Simulation summary

| formula | symmetry | case | functional | remark | effective activation energy at 300 °C of diffusion by the Mo vacancy, formation plus migration (along a) [eV] | effective activation energy at 300 °C of diffusion by the Al antisite-vacancy pair, formation plus migration (along a) [eV] | effective activation energy at 300 °C of diffusion by the divacancy, formation plus migration (along a) [eV] |
|---|---|---|---|---|---|---|---|
| Al$_8$Mo$_3$ | C2/m | 0.2 at.% excess Mo, monoclinic angle β = 101° | r2SCAN + dilute-defect thermodynamics | this method missed its lab check on diffusion in compounds; a lower path may exist; uses lower magnetic states in which it wasn't relaxed | 7.79 | 12.61 | 7.77 |